Simulation summary

interstitial C near the interface of SiO2 on the polar faces of 4H-SiC, 6.1 Å into the 4H-SiC from interface 2, the C face, (000-1), of 4H-SiC against SiO2, bonded to 1 C + 2 Si at charge +2, bonded to 4 Si at charge -2 / HSE06 (remark: one site in one model; this method missed its lab check) / isotropic C-13 hyperfine coupling of the atom with the most spin (charge state +1): 39.0 MHz
the reactant complex of the gas-phase abstraction Al(CH3CH(CH3)O)(CH3)2 + CH3 → Al(CH3C(CH3)O)(CH3)2 + CH4, doublet / ωB97X-D3(BJ) / entropy at 298 K and 1 bar relative to the separated reactants: -135.0 J/(mol K) / Al-C distance (additional bond between the two reactants): 2.47 Å / Al-C Mayer bond order (additional bond between the two reactants): 0.37 / total Hirshfeld charge on the first reactant's atoms: -0.16 e / net spin population on the first reactant's atoms: 0.19
a-In–Ga–Zn–O with cation ratio In:Ga:Zn = 2:2:1, In atom (bonded to 6 O; 3.41 Å from the defect) at interstitial H (charge +1; as a hydroxyl; nearest metals Ga at 2.3 Å, Ga at 2.5 Å, Ga at 2.5 Å, In at 2.6 Å and Zn at 3.0 Å) / r²SCAN (remark: such values missed their lab check, which had only other elements; a learned potential made the glass) / quadrupole coupling C_Q of ¹¹⁵In: 156 MHz / field-gradient asymmetry η: 0.32
amorphous Si3N4 with 4.3 NH2 and 4.3 NH per nm², reaction N-H* + MoO2Cl2 → N-MoO2Cl* + HCl at a full inhibitor layer of pinacolborane (bound by HBpin + H* → BC6H12O2* + H2; 1.7 per nm²), 1.16 nm² cell / HSE06-D3(BJ)//r²SCAN+rVV10 (remark: not checked against measurements; its edge-sharing tetrahedra may be unusually reactive; one patch of a glass that a learned potential made; the slab has a lower form) / reaction energy (from the separated reactants to the separated products): -0.05 eV